Simulation summary

r2SCAN gives the F–Sr complex (F_i–Sr_Hf) in monoclinic HfO2 (charge -3, atom: O with 3 Hf at 1.97 to 2.85 Å, 1 O at 2.39 Å, 1 F at 2.41 Å and 1 Sr at 2.41 Å, 2.4 Å from the defect) a ground-state q_Bader(O) of -1.28 e and a Δq_Bader(O) relative to the pristine bulk of 0.01 e.
r2SCAN gives Ta on Hf's site next to a vacancy of O in HfZrO4 (Pc) (polar orthorhombic phase, Hf and Zr in alternate (001) planes, charge +3, on the O site with 2 Hf at 2.13 to 2.25 Å and 2 Zr at 2.13 to 2.26 Å) an atoms-in-molecules (AIM) charge of one oxygen atom 5.0 Å from the defect's center of -1.29 e.
r2SCAN predicts that the H–B complex (H_i–B_Si) in zircon-type HfSiO4 (charge 0) has an atoms-in-molecules (AIM) charge of one oxygen atom 1.4 Å from the defect's center of -1.32 e, an atoms-in-molecules (AIM) charge of one oxygen atom 1.5 Å from the defect's center of -1.47 e, an atoms-in-molecules (AIM) charge of one oxygen atom 1.8 Å from the defect's center of -1.49 e, an atoms-in-molecules (AIM) charge of one oxygen atom 2.1 Å from the defect's center of -1.47 e, an atoms-in-molecules (AIM) charge of one hafnium atom 2.8 Å from the defect's center of 2.75 e and an atoms-in-molecules (AIM) charge of one oxygen atom 2.8 Å from the defect's center of -1.49 e.
r2SCAN gives the Si–As complex (Si_Ge–As_Ge) in rutile GeO2 (charge -1) a mean Bader charge per atom for 2 O atoms lying 1.2 Å from the defect center of -1.40 e, a mean Bader charge per atom for 2 O atoms lying 2.3 Å from the defect center of -1.38 e, a mean Bader charge per atom for 2 O atoms lying 2.5 Å from the defect center of -1.25 e, a mean Bader charge per atom for 2 O atoms lying 3.0 Å from the defect center of -1.41 e, a mean Bader charge per atom for 2 O atoms lying 3.3 Å from the defect center of -1.27 e and a mean Bader charge per atom for 2 O atoms lying 3.6 Å from the defect center of -1.29 e.
r²SCAN on r²SCAN+rVV10 geometries predicts that an O atom (in C9H21O3Ti; bonded to C and Ti; accepting an H bond from O; one of 3 alike) of the adsorbed product of the step O-H* + Ti(OiPr)4 → O-Ti(OiPr)3* + iPrOH on hydroxylated wurtzite ZnO(10-10), with 3.0 terminal OH, 3.0 bridging OH and 3.0 H2O per nm² (coverage 0.75 per nm²) (remark: the product may have lower forms) has a Bader atomic charge q(O) in the electronic ground state of -1.21 e, a Q_Bader of O (final state, incl. core-hole charge) of -0.72 e, a change in adsorbate Bader electron population from the ground state to the core-hole state (overestimates electron transfer) of 0.19 and an initial-state O 1s CLS range over like atoms (max − min) of 0.10 eV.
r²SCAN on r²SCAN+rVV10 geometries gives an O atom (in C4H10AlO; bonded to C and Al; accepting an H bond from O) of the adsorbed product of the step O-H* + AlMe2(OiPr) → O-AlMe(OiPr)* + CH4 on am-Ta2O5 with a surface OH concentration of 4.7 per nm² (coverage 0.79 per nm²) (remark: one small patch, and a learned potential made the glass; the surface is metastable, as it has a lower form; the product may have lower forms) a Bader atomic charge q(O) in the electronic ground state of -1.37 e, a Q_Bader of O (final state, incl. core-hole charge) of -0.78 e and a change in adsorbate Bader electron population from the ground state to the core-hole state (overestimates electron transfer) of 0.13.
r²SCAN on r²SCAN+rVV10 geometries predicts that an O atom (bonded to H, and to Si of the surface) of intact adsorbed OH on Si(100)-(2×1) with the dangling bond of every dimer atom saturated by one H (coverage 0.85 per nm²) (remark: a bond of the surface opens) has a Bader atomic charge q(O) in the electronic ground state of -1.46 e, a Q_Bader of O (final state, incl. core-hole charge) of -0.88 e and a change in adsorbate Bader electron population from the ground state to the core-hole state (overestimates electron transfer) of 0.23.
r2SCAN gives a Pt substitutional on Mg (Pt_Mg) in MgO (Fm-3m, No. 225) (charge +2) a mean Bader charge per atom for 6 O atoms lying 2.0 Å from the defect center of -1.38 e and a mean Bader charge per atom for 9 Mg atoms lying 3.0 Å from the defect center of 1.67 e.
r2SCAN gives the Li–F complex (Li_Ga–F_O) in β-Ga2O3 (charge -1, on the O site with 3 Ga at 1.84 to 1.94 Å and the Ga site with 4 O at 1.84 to 1.87 Å, atom: O with 2 Ga at 1.78 to 1.84 Å and 1 Li at 1.84 Å, 1.8 Å from the defect) a ground-state q_Bader(O) of -1.32 e and a Δq_Bader(O) relative to the pristine bulk of -0.02 e.
r²SCAN on r²SCAN+rVV10 geometries gives a surface O atom (bonded to Si, and to Mo of the adsorbate; 0.4 Å below the adsorbate-free surface's top heavy atom) beside the adsorbed product of the step O-H* + Mo(NMe2)4 → O-Mo(NMe2)3* + HNMe2 on α-cristobalite SiO2 (101) with silanol number αOH = 4.9 nm⁻² (single silanols) (coverage 0.61 per nm²) (remark: the product may have lower forms) a Bader atomic charge q(O) in the electronic ground state of -1.44 e and a Q_Bader of O (final state, incl. core-hole charge) of -0.84 e.
r2SCAN predicts that the Hf–F complex (Hf_Zr–F_O) in m-ZrO2 (charge +1, on the O site with 3 Zr at 2.05 to 2.16 Å) has an atoms-in-molecules (AIM) charge of one oxygen atom 2.1 Å from the defect's center of -1.30 e, an atoms-in-molecules (AIM) charge of one oxygen atom 2.2 Å from the defect's center of -1.30 e, an atoms-in-molecules (AIM) charge of one oxygen atom 2.3 Å from the defect's center of -1.35 e, an atoms-in-molecules (AIM) charge of one oxygen atom 2.4 Å from the defect's center of -1.36 e, an atoms-in-molecules (AIM) charge of one zirconium atom 2.8 Å from the defect's center of 2.67 e and a mean Bader charge per atom for 2 O atoms lying 3.0 Å from the defect center of -1.35 e.
r2SCAN predicts that an O atom (bonded to 2 Hf at 2.08 Å and 2 Mo at 2.27 to 2.41 Å; 2.4 Å from the defect's centre; 1.9 Å into the monoclinic HfO2(010) from the electrode's outer plane) at an O vacancy (4.3 Å into the monoclinic HfO2(010) from the electrode's outer plane) in a stack of sandwich of m-phase HfO2(010) between molybdenum (110) slabs (oxygen content raised by 5.6 atoms per nm²) (remark: one small model of the interface; a lower structure may be missing) has a net atomic charge of O from Bader analysis of the ground state of -1.33 e and a number of extra electrons on the core-ionised atom in bands within approximately 1 eV of the Fermi level of -0.01.
r²SCAN on r²SCAN+rVV10 geometries gives a surface O atom (bonded to Ti; accepting an H bond from N, accepting an H bond from O; 0.2 Å below the adsorbate-free surface's top heavy atom) beside the adsorbed product of the step (O)2Ti(NMe2)2* + H2O → (O)2Ti(NMe2)(OH)* + HNMe2 (earlier: Ti(NMe2)4 binds at O-H and loses NMe2 as HNMe2, then the grafted group loses NMe2 as HNMe2 to another O-H) on hydroxylated (001) face of anatase-phase TiO2 bearing 4.7 terminal OH groups per square nanometer (coverage 0.78 per nm²) (remark: the real surface's full reconstruction is left out; one NMe2 had taken a further hydrogen beforehand, which the equation doesn't show; the product may have lower forms) a Bader atomic charge q(O) in the electronic ground state of -1.07 e and a Q_Bader of O (final state, incl. core-hole charge) of -0.67 e.
r2SCAN gives an O atom (bonded to 1 Ti at 1.95 Å and 3 Hf at 2.03 to 2.70 Å; 2.8 Å from the defect's centre; 1.9 Å into the amorphous HfO2 from the electrode's outer plane) at interstitial N (0.3 Å outside the electrode's outer plane) in a stack of Ti3AlC(001)/a-HfO2/Ti3AlC(001) stack (remark: one small model of the interface; the stack's own moments are left out) a net atomic charge of O from Bader analysis of the ground state of -1.36 e and a number of extra electrons on the core-ionised atom in bands within approximately 1 eV of the Fermi level of 0.00.
r²SCAN on r²SCAN+rVV10 geometries predicts that a surface O atom (bonded to 3 Mo, and to Hf of the adsorbate; 0.3 Å above the adsorbate-free surface's top heavy atom) beside reacted Hf(MeCp)2Me(OMe) (split into C13H17HfO (on Mo and O) and CH3 (on Mo)) on Mo(110), with half a layer of O in threefold hollows (2×1) (coverage 0.55 per nm²) (remark: other products may be lower) has a Bader atomic charge q(O) in the electronic ground state of -1.24 e and a Q_Bader of O (final state, incl. core-hole charge) of -0.82 e.
r2SCAN gives one additional O atom incorporated in an amorphous Mo2C matrix (in one cell, at the most stable site, with nearby atoms Mo 2.05, Mo 2.06, Mo 2.10, Mo 2.11 Å away) (remark: a most stable site has a host atom moved to another place, and a lower one may have been missed; a learned potential made the glass) a Bader effective charge of O of -1.22 e, an approx. partial volume V_O of 6.9 Å^3 and a Δr_max over all host atoms (found for C) of 2.93 Å.